distorted cubic TaN(100) without adsorbates, surface Ta atom (bonded to 5 N, and to Si of the adsorbate; 0.5 Å below the adsorbate-free surface's top heavy atom) beside intact adsorbed SiF4, coverage 0.65 per nm² / RPBE ΔSCF on r2SCAN+rVV10 geometries (remark: its lab check passed, but had no case like this; the thin slab distorts; the surface is metastable, as it has a lower form; partly dissociated, with a bond stretched by over 18%; the slab is probably too thin, so it may be 0.4 eV off; its calibration, in a metal, may not carry over) / Ta 4f7/2 core-level binding energy relative to EF (calibrated against one experimental peak): 23.60 eV
bare Ta(110), surface Ta atom (bonded to 10 Ta, and to Si of the adsorbate; level with the adsorbate-free surface's top heavy atom) beside reacted SiHMe3 (split into C3H9Si (on Ta) and H (on Ta)), coverage 0.81 per nm² / PBEsol ΔSCF on r2SCAN+rVV10 geometries (remark: its lab check passed, but had no case like this; other products may be lower) / Ta 4f7/2 core-level binding energy relative to EF (calibrated against one experimental peak): 21.89 eV / EB(Ta 4f7/2) − EB(substrate Ta 4f7/2): 0.32 eV